Simulation summary

Q: What does r²SCAN give for bulk InAs (F-43m) in which Cd substitutes for 6.25% of the In (N_Cd = 1.1×10²¹ cm⁻³) (r2SCAN+rVV10-optimized lattice of the undoped material, ordered uncharged dopants) (remark: the same calculation in HSE06 missed its lab check)?
A: The spin-orbit correction to the optical mass of the rigid-band host at equal hole concentration is 20 %.

Q: What does r²SCAN give for N-doped 3C-SiC (F-43m) with 3.12% of the C sites substituted (1.5×10²¹ cm⁻³) (periodic dopants in the neutral charge state, lattice vectors of the r2SCAN-relaxed undoped host) (remark: the same calculation in HSE06 missed its lab check)?
A: The SOC-induced change in the optical effective mass (undoped host, rigid-band approximation, same electron concentration) is 0.0 %.

Task: estimate the r²SCAN result for P42/mnm SnO2 with [Cl_O] = 1.1×10²¹ cm⁻³ (2.08% of O sites) (periodic array of neutral dopants, at the undoped r2SCAN lattice, site symmetry mm2) (remark: the same calculation in HSE06 missed its lab check; another form is close in energy, and other methods may prefer it).
Answer: SOC-induced change in the optical effective mass (undoped host, rigid-band approximation, same electron concentration) 0.0 %

Task: estimate the r²SCAN result for Ge (Fd-3m) with Sb on 1.56% of the Ge sites (6.8×10²⁰ cm⁻³) (periodic array of neutral dopants, at the undoped r2SCAN lattice, conduction band edge taken at L) (remark: the same calculation in HSE06 missed its lab check).
Answer: SOC-induced change in the optical effective mass (undoped host, rigid-band approximation, same electron concentration) 0.0 %

Q: What does r²SCAN give for InP (F-43m) with C replacing 1.56% of the P atoms (3.1×10²⁰ cm⁻³) (r2SCAN+rVV10-optimized lattice of the undoped material, ordered uncharged dopants) (remark: the same calculation in HSE06 missed its lab check)?
A: The spin-orbit correction to the optical mass of the rigid-band host at equal hole concentration is 14 %.

Task: estimate the r²SCAN result for InP (F-43m) with S replacing 1.56% of the P atoms (3.1×10²⁰ cm⁻³) (r2SCAN+rVV10-optimized lattice of the undoped material, ordered uncharged dopants) (remark: the same calculation in HSE06 missed its lab check).
Answer: SOC-induced change in the optical effective mass (undoped host, rigid-band approximation, same electron concentration) 0.0 %

Task: estimate the r²SCAN result for the P6₃mc phase of ZnO with 2.08% of its zinc atoms replaced by antimony (8.8×10²⁰ cm⁻³) (periodic doping, neutral charge state, lattice vectors held at pristine r2SCAN values, 3m symmetry at the dopant) (remark: the same calculation in HSE06 missed its lab check; another form is close in energy, and other methods may prefer it).
Answer: SOC-induced change in the optical effective mass (undoped host, rigid-band approximation, same electron concentration) 0.0 %

Task: estimate the r²SCAN result for 4H-SiC (P63mc) with a substitutional As concentration of 1.3×10²¹/cm³ (2.78% of C lattice sites) (periodic array of neutral dopants, site beside 4 Si (hexagonal), at the undoped r2SCAN lattice, site symmetry 3m) (remark: the same calculation in HSE06 missed its lab check; another form is close in energy, and other methods may prefer it).
Answer: SOC-induced change in the optical effective mass (undoped host, rigid-band approximation, same electron concentration) 0.0 %

Q: What does r²SCAN give for bulk GaAs (F-43m) in which Ge substitutes for 6.25% of the As (N_Ge = 1.4×10²¹ cm⁻³) (periodic dopants in the neutral charge state, lattice vectors of the r2SCAN-relaxed undoped host) (remark: the same calculation in HSE06 missed its lab check)?
A: The spin-orbit correction to the optical mass of the rigid-band host at equal hole concentration is 17 %.

Task: estimate the r²SCAN result for Ge (Fd-3m) with Sb on 3.12% of the Ge sites (1.4×10²¹ cm⁻³) (periodic array of neutral dopants, at the undoped r2SCAN lattice, conduction band edge taken at L) (remark: the same calculation in HSE06 missed its lab check).
Answer: SOC-induced change in the optical effective mass (undoped host, rigid-band approximation, same electron concentration) 0.0 %

Task: estimate the r²SCAN result for hafnium-doped β-Ga2O3 (C2/m) at a doping level of 9.5×10²⁰ cm⁻³ (2.5% of the gallium sites) (periodic array of neutral dopants, site beside 6 O, at the undoped r2SCAN lattice) (remark: the same calculation in HSE06 missed its lab check).
Answer: SOC-induced change in the optical effective mass (undoped host, rigid-band approximation, same electron concentration) 0.0 %

Q: What does r2SCAN on r2SCAN+rVV10 geometries give for P-doped 2H-WS2 (P63/mmc) with 1% of S sites substituted (3.7×10²⁰ cm⁻³) (neutral impurities arranged periodically in the bulk layered host, at the pure host's r2SCAN+rVV10 lattice constants) (remark: the same calculation in HSE06 missed its lab check)?
A: The spin-orbit correction to the optical mass of the rigid-band host at equal hole concentration is 0.0 %.

Q: What does r²SCAN give for bulk InAs (F-43m) in which C substitutes for 6.25% of the As (N_C = 1.1×10²¹ cm⁻³) (r2SCAN+rVV10-optimized lattice of the undoped material, ordered uncharged dopants) (remark: the same calculation in HSE06 missed its lab check)?
A: The spin-orbit correction to the optical mass of the rigid-band host at equal hole concentration is 20 %.

Task: estimate the r2SCAN on r2SCAN+rVV10 geometries result for As-doped 2H-WS2 (P63/mmc) with 1% of S sites substituted (3.7×10²⁰ cm⁻³) (neutral impurities arranged periodically in the bulk layered host, at the pure host's r2SCAN+rVV10 lattice constants) (remark: the same calculation in HSE06 missed its lab check).
Answer: spin-orbit correction to the optical mass of the rigid-band host at equal hole concentration 0.0 %

Task: estimate the r²SCAN result for the P6₃mc phase of ZnO with 2.08% of its zinc atoms replaced by niobium (8.8×10²⁰ cm⁻³) (periodic array of neutral dopants, at the undoped r2SCAN lattice, site symmetry m) (remark: the same calculation in HSE06 missed its lab check; another form is close in energy, and other methods may prefer it).
Answer: SOC-induced change in the optical effective mass (undoped host, rigid-band approximation, same electron concentration) 0.0 %

Task: estimate the r²SCAN result for Si3Ge (P-4m2) with B on 12.5% of the Ge sites (1.5×10²¹ cm⁻³) (ordered alloy, periodic array of neutral dopants, at the undoped r2SCAN lattice) (remark: the same calculation in HSE06 missed its lab check).
Answer: spin-orbit correction to the optical mass of the rigid-band host at equal hole concentration 2 %